{"compound": "bare tungsten(110)", "system": "reaction C4H10N* → C4H9N + H* at a full inhibitor layer of butylamine (bound by BuNH2 → C4H10N* + ½ H2; 6.1 per nm²), slab cell with a surface area of 1.48 nm²", "method": "r²SCAN+rVV10", "d_TS(C–H) of the bond cleaved in the reaction [angstrom]": 1.58, "N-W interatomic distance at the TS geometry (shorter of two bonds broken in the reaction) [angstrom]": 2.13, "longer of the two scissile N–W bond lengths in the TS geometry [angstrom]": 2.19, "lower limit of the transition-state imaginary frequency [cm^-1]": 1124, "zero-point energy correction to the activation energy [eV]": -0.18}
{"compound": "bare ruthenium(0001)", "system": "reaction C6H6 → C6H5* + H* (by C-H scission), slab cell with a surface area of 1.01 nm²", "method": "r²SCAN+rVV10", "d_TS(C–H) of the bond cleaved in the reaction [angstrom]": 1.64, "lower limit of the transition-state imaginary frequency [cm^-1]": 857, "ZPE(TS) − ZPE(separated reactants) [eV]": -0.24}
{"compound": "clean (100) surface of TiN", "system": "reaction IMe → C5H7N2* + H* (by C-H scission, on the surface's metal atoms; IMe = 1,3-dimethylimidazol-2-ylidene), slab cell with a surface area of 1.16 nm²", "method": "r²SCAN+rVV10", "d_TS(C–H) of the bond cleaved in the reaction [angstrom]": 1.63, "lower limit of the transition-state imaginary frequency [cm^-1]": 1018, "ZPE(TS) − ZPE(separated reactants) [eV]": -0.14}
{"compound": "clean C54-TiSi2(001)", "system": "reaction Hf(OtBu)4 → C16H35HfO4* + H* (by C-H scission; Hf(OtBu)4 = tetrakis(tert-butoxo)hafnium), slab cell with a surface area of 1.57 nm²", "method": "r²SCAN+rVV10", "remark": "the slab has a lower form", "d_TS(C–H) of the bond cleaved in the reaction [angstrom]": 1.65, "lower limit of the transition-state imaginary frequency [cm^-1]": 893, "ZPE(TS) − ZPE(separated reactants) [eV]": -0.11}
{"compound": "H-terminated Si(100)-(2×1) (one H per dimer atom)", "system": "etch step (*Si)2(*SiH)CF + HF(g) → (*Si)2CHF + *SiHF (HF breaking the C-Si dimer bond; C in place of the reacting Si atom), 1.18 nm² slab model", "method": "r²SCAN+rVV10", "C-H distance at the transition state (a bond that the reaction forms) [Å]": 1.70, "Si-F distance at the transition state (a bond that the reaction forms) [Å]": 2.34, "scissile H–F bond length in the transition structure [angstrom]": 1.00, "scissile C–Si bond length in the transition structure [angstrom]": 3.11, "lower limit of the transition-state imaginary vibrational frequency [cm^-1]": 263}
{"compound": "bare molybdenum(110)", "system": "reaction EtSH → C2H5S* + H* (by C-H scission; EtSH = ethanethiol), slab cell with a surface area of 1.12 nm²", "method": "r²SCAN+rVV10", "d_TS(C–H) of the bond cleaved in the reaction [angstrom]": 1.43, "lower limit of the transition-state imaginary frequency [cm^-1]": 1039}
{"compound": "clean (110) surface of NiAl", "system": "reaction Hf(NMe2)4 → C8H23HfN4* + H* (by C-H scission; Hf(NMe2)4 = tetrakis(dimethylamido)hafnium), slab cell with a surface area of 0.92 nm²", "method": "r²SCAN+rVV10", "remark": "crowded by its periodic images", "d_TS(C–H) of the bond cleaved in the reaction [angstrom]": 1.59, "lower limit of the transition-state imaginary frequency [cm^-1]": 964, "ZPE(TS) − ZPE(separated reactants) [eV]": -0.04}
{"compound": "bare platinum(111)", "system": "reaction Hf(NEtMe)4 → C12H31HfN4* + H* (by C-H scission; Hf(NEtMe)4 = tetrakis(ethylmethylamido)hafnium), slab cell with a surface area of 1.07 nm²", "method": "r²SCAN+rVV10", "remark": "crowded by its periodic images; its electronic state is in doubt", "d_TS(C–H) of the bond cleaved in the reaction [angstrom]": 1.57, "lower limit of the transition-state imaginary frequency [cm^-1]": 345, "ZPE(TS) − ZPE(separated reactants) [eV]": -0.07}
{"compound": "hydrogen-terminated In0.25Ga0.75N(000-1) surface", "system": "reaction Mg(C5H5)2(g) + H* → MgC5H5* + C5H6(g) (exchange with a surface group; the molecule's C atom bonds to the surface group's H atom, and the rest of the molecule stays on the surface) at a surface N atom, 75% H coverage of the top-layer atoms, lateral cell area 1.11 nm²", "method": "r²SCAN+rVV10", "remark": "one random arrangement of the alloy", "transition-state interatomic distance of the C–H bond made in the reaction [angstrom]": 1.35, "TS bond length r(Mg–C), shortest of 5 bonds broken in the reaction [angstrom]": 2.56, "TS bond length r(Mg–C), longest of 5 bonds broken in the reaction [angstrom]": 2.77, "TS bond length of the N–H bond that is cleaved [angstrom]": 1.41, "lower limit of the transition-state imaginary frequency [cm^-1]": 1092}
{"compound": "bare cobalt(0001)", "system": "reaction MoCp2H2 → C10H11Mo* + H* (by C-H scission; MoCp2H2 = bis(cyclopentadienyl)dihydridomolybdenum), slab cell with a surface area of 0.84 nm²", "method": "r²SCAN+rVV10", "d_TS(C–H) of the bond cleaved in the reaction [angstrom]": 1.58, "lower limit of the transition-state imaginary frequency [cm^-1]": 888}
{"compound": "bare copper(111)", "system": "reaction SiH3(NiPr2) → C6H16NSi* + H* (by C-H scission; SiH3(NiPr2) = (diisopropylamino)silane), slab cell with a surface area of 0.88 nm²", "method": "r²SCAN+rVV10", "d_TS(C–H) of the bond cleaved in the reaction [angstrom]": 1.87, "lower limit of the transition-state imaginary frequency [cm^-1]": 508}
{"compound": "otherwise clean In0.5Ga0.5P(110) surface", "system": "reaction CH3* + H* → CH4(g) (recombinative desorption) at two bonded surface atoms (Ga-CH3 and P-H), lateral cell area of 1.36 nm²", "method": "r²SCAN+rVV10", "remark": "one random arrangement of the alloy", "transition-state interatomic distance of the C–H bond made in the reaction [angstrom]": 1.58, "TS bond length of the Ga–C bond that is cleaved [angstrom]": 2.13, "TS bond length of the P–H bond that is cleaved [angstrom]": 1.70, "lower limit of the transition-state imaginary frequency [cm^-1]": 1128}
{"compound": "otherwise clean GaN(10-10) surface", "system": "reaction CH3* + H* → CH4(g) (recombinative desorption) at two top atoms that surface each other across a trough (Ga-CH3 and N-H), lateral cell area of 1.32 nm²", "method": "r²SCAN+rVV10", "transition-state interatomic distance of the C–H bond made in the reaction [angstrom]": 1.35, "TS bond length of the Ga–C bond that is cleaved [angstrom]": 2.22, "TS bond length of the N–H bond that is cleaved [angstrom]": 1.41, "lower limit of the transition-state imaginary frequency [cm^-1]": 1300}
{"compound": "H-covered Al0.25Ga0.75N(0001)", "system": "reaction Mg(C5H5)2(g) + H* → MgC5H5* + C5H6(g) (exchange with a surface group; the molecule's C atom bonds to the surface group's H atom, and the rest of the molecule stays on the surface) at a surface Ga atom, H on three top atoms in four, 1.04 nm² cell", "method": "r²SCAN+rVV10", "remark": "crowded by its periodic images; one random arrangement of the alloy; other bonds change too", "transition-state interatomic distance of the C–H bond made in the reaction [angstrom]": 1.30, "TS bond length r(Mg–C), shortest of 5 bonds broken in the reaction [angstrom]": 2.42, "TS bond length r(Mg–C), longest of 5 bonds broken in the reaction [angstrom]": 3.20, "TS bond length of the Ga–H bond that is cleaved [angstrom]": 2.10, "lower limit of the transition-state imaginary frequency [cm^-1]": 367}
{"compound": "H-covered Ge(110) surface, apart from the reacting sites", "system": "reaction CH3* + H* → CH4(g) (recombinative desorption) at two bonded surface atoms (Ge-CH3 and Sn-H), lateral cell area of 1.36 nm²", "method": "r²SCAN+rVV10", "remark": "the surface rearranged as it relaxed", "transition-state interatomic distance of the C–H bond made in the reaction [angstrom]": 1.58, "TS bond length of the Ge–C bond that is cleaved [angstrom]": 2.21, "TS bond length of the Sn–H bond that is cleaved [angstrom]": 2.26, "lower limit of the transition-state imaginary frequency [cm^-1]": 1180}
{"compound": "H/Ge(001)-(2×1), H-covered everywhere but the reaction site", "system": "reaction SiH2CH3* → SiH* + CH4(g) (elimination from an adsorbed fragment; the group's CH3 leaves with one of its own H atoms) at the two atoms of one dimer (Ge-SiH2CH3 and Ge-H), lateral cell area of 2.56 nm²", "method": "r²SCAN+rVV10", "transition-state interatomic distance of the C–H bond made in the reaction [angstrom]": 1.52, "TS bond length of the Si–C bond that is cleaved [angstrom]": 2.26, "TS bond length of the Si–H bond that is cleaved [angstrom]": 1.52, "lower limit of the transition-state imaginary frequency [cm^-1]": 1176}